Simulation summary

B3Ca4LaO10 in Cm, No. 8 by PBE0+SOC → calculated maximum bandgap in the neighbourhood of the Fermi energy 6.753 eV, calculated E_LUMO − E_HOMO 6.753 eV
AgMg4Pt2 in R-3m, No. 166, nickel-on-silver substitution, 1 in 4 by r2SCAN+rVV10 → D(E) averaged from about 0.4 eV below to about 0.4 eV above EF 0.342 states/eV per atom